[PBEsol on HSE06 geometries] ZnO, N_O-Znᵢ, charge +2, spin 1/2, about C1 symmetry, nucleus: Zn with 4 O at 1.92 to 2.26 Å, 1 N at 2.11 Å and 5 Zn at 2.48 to 2.65 Å, part of the defect, 2.11 Å from the atom with the most spin (remark: the sign means little, as η is near 1): C_Q(⁶⁷Zn) = 16.5 MHz
[DD-PBE0 on HSE06 geometries] InGaZnO₄ (P2/m), Fe_Ga, Ga and Zn ordered in rows, charge +1, spin 2, about Cs symmetry, nucleus: Zn with 4 O at 1.97 to 2.00 Å, 3.33 Å from the atom with the most spin, mean of 2 alike (remark: the sign means little, as η is near 1): C_Q(⁶⁷Zn) = 7.90 MHz